monoclinic HfO$_2$, F–Sc defect pair (F$_\text{O}$–Sc$_\text{Hf}$), in its lowest form at each charge
functional: r2SCAN
remark: the supercell may bias an open shell's anisotropy; not checked against measurements
lowest principal value of the elastic dipole (positive if it expands the crystal) (charge -1, Fermi level at the valence band top): -1.1 eV
middle principal value of the elastic dipole (positive if it expands the crystal) (charge -1, Fermi level at the valence band top): 0.3 eV
highest principal value of the elastic dipole (positive if it expands the crystal) (charge -1, Fermi level at the valence band top): 7.0 eV

surface reaction Rh(CH$_2$CHCH$_2$)(CO)$_2$(ads) + O(ads) → Rh(CH$_2$CHCH)(CO)$_2$(ads) + OH(ads) on Rh(211) bearing 7.5 preadsorbed O per nm², 1.07 nm² cell
functional: optB88-vdW//rev-vdW-DF2
remark: the same calculation in rev-vdW-DF2 missed its lab check on clean surfaces' barriers; the layer rearranges into a higher form than its reference, and a lower one may exist; it binds differently on the clean surface
energy of the transition state less that on the clean surface, both relative to the gas: 2.51 eV